First-principles data

When neutral H at an interstitial site in Ge3STe2 (Cm) (24-atom host supercell) is calculated with PBEsol, the largest displacement magnitude among host-lattice atoms is 1.121 angstrom.